## W(NtBu)2(NMe2)2 adsorbed on bare hexagonal La2O3(0001), coverage 0.62 per nm², intact
ωB97M-V//r²SCAN+rVV10 results
remark: not checked against measurements
energy of adsorption, negative when adsorption is favorable: -2.36 eV